Calculated properties

Crystal, Space group, Theory, Remark, Result
Pb3CGe2, #115, r2SCAN, -, volume 27.2 Å³ per atom
Hf4CdGaN2, #187, PET-OMat-S (machine-learned potential), without LO-TO splitting, highest zone-center phonon 530 cm⁻¹
Ba2NiPdO6, #146, HSE06, -, formation energy -1.35 eV per atom
CuCo3Ni2, Amm2, HSE06, -, density of states within about 0.2 eV of the Fermi level 0.288 states/eV per atom; spin polarisation near the Fermi level -26.42 %; largest spin moment on one atom 2.169 μB